{"formula": "W", "sg": "Im-3m", "case": "solute Mo on the (110) surface, unreconstructed, with the step along [1-11], on the vicinal (5 4 -1) surface with terraces 11.6 Å wide, one Mo per 8.2 Å of step, with Mo in place of a top-layer W atom at the step's foot", "xc": "RPBE on rescaled PBEsol geometries", "μ(Mo) [μ_B]": 0.0}